Simulation summary

Crystal  Space group  Functional  Result
langasite-type La₃Ga₅SnO₁₄  -  r²SCAN  hole eff. mass (directional harmonic avg.) 3.237 m₀
Pb₂SBr₂  R3̄m  r²SCAN+rVV10  bulk modulus 23 GPa
HfSnPtS₆  P3m1  SCAN+rVV10  CBM effective mass 0.53 m₀
Nd₂Ru₂Al₂C  C2/m  PET-OMat-S (machine-learned potential)  ΔHf -0.50 eV atom⁻¹